We ran PBEsol + Boltzmann transport with a constant mean free path on NbNiB₂ (Pnma) (r2SCAN structure, axes b < a < c) (remark: not checked against measurements) and found that its [ρ(B) − ρ(0)]/ρ(0) (orbital, B ⊥ J, mean of three axes, Bλ = 100 T nm) is 1.8 %, its [ρ(B) − ρ(0)]/ρ(0) (orbital, B ⊥ J, mean of three axes, Bλ = 1000 T nm) is 46 %, its orbital Δρ/ρ (B ∥ I, three-axis average, Bℓ = 100 T nm) is 0.65 % and its orbital Δρ/ρ (B ∥ I, three-axis average, Bℓ = 1000 T nm) is 15 %. When an O atom (neighbours Zn at 2.02 Å (which has 5 O), Zn at 2.06 Å (5 O), In at 2.11 Å (4 O), In at 2.16 Å (6 O); 2.62 Å from the defect) at interstitial H (charge 0; as H on metal; nearest metals Zn at 1.9 Å, In at 2.0 Å, Ga at 2.6 Å, In at 2.9 Å and Zn at 3.0 Å) in amorphous In-Ga-Zn-O (In:Ga:Zn = 3:1:2) is calculated with HSE06 on r2SCAN geometries (remark: a learned potential made the glass; the structure isn't a minimum in HSE06; this form is never the stable one in HSE06), the oxygen-17 isotropic hyperfine coupling (HFC) is -14.8 MHz, the smallest-magnitude ¹⁷O A-tensor principal component is 8.7 MHz, the intermediate-magnitude principal value of the ¹⁷O hyperfine tensor is 9.4 MHz and the principal ¹⁷O hyperfine coupling constant of largest magnitude is -62.6 MHz. When a C atom (bonded to 2 O and C, and to Ru of the surface) of intact adsorbed EtCOOH on bare RuAl (110) substrate (coverage 1.00 per nm²) is calculated with r2SCAN+rVV10, the shortest C-O bond distance is 1.36 Å, the d_max(C–O) is 1.45 Å, the C–C bond length is 1.51 Å, the bond length between adsorbate C and surface Ru is 2.07 Å and the vertical position with respect to the top non-H surface atom prior to adsorption is 2.0 Å. When the aqueous conversion of [Ta(OH)3(H2O)3]²⁺ (distorted octahedral, singlet) to [Ta(OH)3(H2O)4]²⁺ (pentagonal bipyramidal, singlet) (balanced by liquid water) is calculated with PBE0-D3(BJ)/SMD//B3LYP-D4 with no outer waters (remark: not checked against measurements), the ΔG°(25 °C) is 18.8 kJ mol⁻¹. When an O atom (bonded to 2 Ga and 1 Zn; 3.49 Å from the defect) at an O vacancy (charge +2; the missing O was bonded to 1 In, 1 Ga and 1 Zn; nearest metals In at 2.6 Å, Zn at 2.9 Å and Zn at 3.4 Å) in reduced-density amorphous InGaZnO₄ (ρ = 5.24 g cm⁻³) is calculated with HSE06 on r2SCAN geometries (remark: such values missed their lab check; a learned potential made the glass; includes a lasting rearrangement of the glass), the nuclear quadrupole coupling constant C_Q of ¹⁷O is 6.05 MHz. When the reaction Ni(iPr-dad)2* → Ni(CH3CH(CH2)NCHCHNCH(CH3)CH3)(iPr-dad)* + H* on Ni-terminated δ-Ni2Si(100) (axes b < a < c) (iPr-dad: 1,4-diisopropyl-1,4-diazabutadiene) is calculated with rev-vdW-DF2 (remark: this method puts whole depositions too far uphill), the reaction energy E_rxn, non-interacting separate adsorbates is -0.94 eV. We ran LDA on r2SCAN+rVV10 geometries on a shorted metal-ferroelectric-metal structure of Pca2_1 Hf₀.₅Zr₀.₅O₂(111) with Ru(0001) as top and bottom electrodes (6 cation planes thick, ordered alloy, hcp Ru strained to fit the film, abrupt single-domain model, polarization counted from cubic fluorite, with 1/4 O added for each outermost cation at its top interface) (remark: not checked against measurements) and found that its polarisation-induced change in mean electron barrier Δφ_n (both interfaces, up state minus down state) is -0.07 eV and its areal energy difference ΔE/A (polarised up minus polarised down) is -0.33 J/m2. When the gas-phase reaction Rh(MeCp)(chd) → Rh(chd) + MeCp (chd: 1,3-cyclohexadiene) is calculated with a collision-limit estimate on ωB97M-V//PBE0-D3(BJ) (remark: not checked against measurements; unsure, as CCSD(T) disagrees; a structure keeps a stray imaginary mode), the upper bound on log10(k∞/s⁻¹) at 200 °C is -26.0, the upper bound on log10(k∞/s⁻¹) at 300 °C is -17.8 and the upper bound on log10(k∞/s⁻¹) at 400 °C is -12.0. When the 180° domain wall on (10-10) in wurtzite Al0.833Sc0.083B0.083N (the zigzag inversion boundary IDB*, one random arrangement of 216 sites) is calculated with r2SCAN+rVV10, the avg. Al bond length, mid-domain is 1.892 Å, the avg. Sc bond length, mid-domain is 2.087 Å, the avg. B bond length, mid-domain is 1.602 Å, the Al mean bond length (domain wall) is 1.889 Å, the Sc mean bond length (domain wall) is 2.071 Å and the B mean bond length (domain wall) is 1.565 Å. We ran B2GP-PLYP-D3(BJ)//ωB97X-D3(BJ) on the gas-phase dissociative ionization e⁻ + TaCl5(PMe3) → TaCl4(PMe3)⁺ + Cl + 2 e⁻ (remark: not checked against measurements) and found that its thermochemical onset at 0 K is 10.14 eV. When cyclo[CCH(O)CHCHCH]_ad + O_ad → cyclo[CCCH(O)CHCH]_ad + OH_ad on the (101̄5) surface of Ru is calculated with rev-vdW-DF2, the breaking C-H bond distance at the TS is 1.41 Å, the TS H···O distance (bond formation) is 1.20 Å, the absolute value of the transition-state imaginary frequency, frozen slab is 1283 cm^-1, the q_ads(TS), net Bader charge is -1.81 e and the change in forward activation energy on including zero-point energy is -0.14 eV. We ran RPBE on r2SCAN+rVV10 geometries on single W atom on freestanding pristine monolayer 1H-MoSe₂ (remark: not checked against measurements; the top is a crossing of two electronic states; assumes that the spin changes freely; a lower state that displaces an atom of the sheet isn't counted) and found that its ΔE‡ for passage through the sheet from the most stable site is 1.55 eV. We ran r2SCAN+rVV10 on a 4-atom Ti cluster on Al(111) (lowest flat-lying form) and found that its shortest Ti-Ti distance in the cluster is 2.59 Å, its d_min to surface Al is 2.57 Å, its net spin magnetisation of the cluster by Hirshfeld partitioning is 0.1 Bohr magnetons and its cluster–substrate binding energy excluding the relaxation of the detached cluster (positive = bound) is 9.62 eV. We ran optB88-vdW//rev-vdW-DF2 on the dissociation of SiH₂I₂* into SiH₂I* and I* on the Si-terminated TiSi(210) surface (lattice parameters b < c < a) (remark: not checked against measurements) and found that its reaction energy E_rxn, non-interacting separate adsorbates is -0.36 eV. We ran r²SCAN on a Si dangling bond (backed by two N and one O) near the interface of Si2N2O on Si(001) (3.4 Å into the amorphous Si2N2O from interface 2, total charge 0, reaction: Si-H + H2O → Si-OH + H2) (remark: one path at one site in one model; only H's modes are counted; not checked against measurements) and found that its zero-point energy correction to the forward activation energy, with hydrogen is -0.163 eV, its zero-point energy of the transition state minus that of the reactant state, with deuterium is -0.116 eV, its change in reverse barrier height due to zero-point energy, H case is 0.040 eV, its zero-point energy correction to the reverse barrier for deuterium is 0.029 eV, its reaction ZPE change, products minus reactants, with ¹H is -0.204 eV and its reaction-energy shift from zero-point motion for ²H is -0.144 eV. We ran DD-RSH-CAM on Cu at an interstitial site in bromellite (beryllia) (remark: a lower state may be missing; the carriers may be the host's own; a charge may not be stable; a further charge may be stable; this method missed its lab check) and found that its maximum stable charge state, q_max is 3 e.